SrMgSc2Au4 [R-3m], Ti_{Sc} defect, 1 out of 8 by r²SCAN+SOC -> density of states within about 0.4 eV of the Fermi level 0.553 states/eV per atom
Na2CuN [P4/mmm] by DFT (PBEsol) -> volume 21 Å³ per atom
SrSnF6 [Fm-3m] by DFT (PBEsol) (remark: doubtful) -> hole mass (harmonic mean over directions) 5.806 m_e
InAlSe2 [P-1] by HSE06 hybrid DFT (remark: doubtful: it includes the strain energy of another functional's geometry) -> energy of formation -0.8 eV per atom
Ta8Co15IrAl8 [F-43m] by DFT (PBEsol) -> density of states within about 0.4 eV of the Fermi level 0.596 states/eV per atom, spin polarisation near the Fermi level -11.90 %, largest spin moment on one atom 1.038 μB
Li2ZnGeSe4 [Pc], Sb_{Se} defect (site 3 of 4), 1 out of 16 by r2SCAN meta-GGA -> substitution energy 2.4 eV
(010) Fe2CoNi3 surface [Cmmm], 15.7 Å thin film by WC -> net moment 1.5 μB per atom
Ta2Si (ditantalum silicide) [Pnma], (100) facet, 13.4 Å thin film by r2SCAN meta-GGA -> density of states within about 0.2 eV of the Fermi level 0.529 states/eV per atom
(001) LaNiCu2 surface [P-1], 12.0 Å thin film by r2SCAN meta-GGA -> mean distance to the nearest neighbour 2.530 Å, distance between the film's outermost nuclei 9.917 Å, shortest distance between two atoms 2.388 Å
Ge3C5 [Cm] by TPSS -> mean electron mass 0.46 electron masses
Hf2Zn2Ga [P4/mbm], (100) surface, 12.8 Å film by DFT (PBEsol) -> surface energy 1.9 J/m²
CuI (cuprous iodide) [P-3m1], 2D sheet, 3 ML by v2-sregTM -> hole mass (harmonic mean over directions) 0.600 m_e
MnFe2Co2 [P3m1] by MEAM (force field) -> shear modulus (Hill average) 58.62 GPa, Young's modulus (Hill average) 158.9 GPa, elastic constant C11 264.6 GPa, elastic constant C12 147.5 GPa, elastic constant C13 130.1 GPa, elastic constant C33 308.2 GPa
Ti6Ru5Ir [Immm], (001) surface, 12.9 Å film by MS-PBEl -> density of states within about 0.2 eV of the Fermi level 0.577 states/eV per atom
beta-bismuth orthotantalate, Re_{Ta} defect (site 1 of 2), 1 out of 4 by optB88-vdW -> net spin moment of the cell 1.999 μB, largest spin moment on one atom 1.369 μB
Ga7AlSiAs7 [P1], distant pair by r²SCAN+D3(BJ)-ATM (remark: doubtful: the cells may differ in a second way, such as a distortion that only some of them made, so their differences needn't come from the stated change) -> interaction energy of the pair (negative for attraction) 0.171 eV
Mg2Y3Au2AgIn [Cm], Pt substituting for Au, 1 in 6 by WC (remark: doubtful: it includes the strain energy of another functional's geometry) -> substitution energy -0.7 eV
(10-10) Zr3PtNi2Zn3 surface [P-62m], 12.0 Å thin film by r2SCAN meta-GGA -> surface energy 2.2 J/m²
MgNi4P2 [P42/mnm], neutral Ni vacancy, 28-atom cell by DFT (PBEsol) -> density of states within about 0.4 eV of the Fermi level 0.545 states/eV per atom
Y2Ir4Ge3Si [P-4m2], neutral Vac_{Ir} defect (site 3 of 3), 30-atom simulation cell by N12 -> density of states within about 0.4 eV of the Fermi level 0.448 states/eV per atom
AgAlS2 [Pna21], (010) surface, 11.8 Å film by r2SCAN meta-GGA -> surface energy 0.5 J/m²
Sn2As2Te5 [P-3m1], Bi_{Te} defect (next to 3 As), 1 out of 20 by r²SCAN+rVV10 (remark: doubtful) -> substitution energy -0.2 eV
Sr6Y3CdAg5 [Pmc21], middle pair by HSE06 hybrid DFT (remark: doubtful: it includes the strain energy of another functional's geometry) -> interaction energy of the pair (negative for attraction) -0.031 eV
SrAg2Te2 [I4/mmm] by r²SCAN+D3(BJ) -> calculated widest gap near the Fermi level 0.957 eV, calculated gap between filled and empty levels 0.957 eV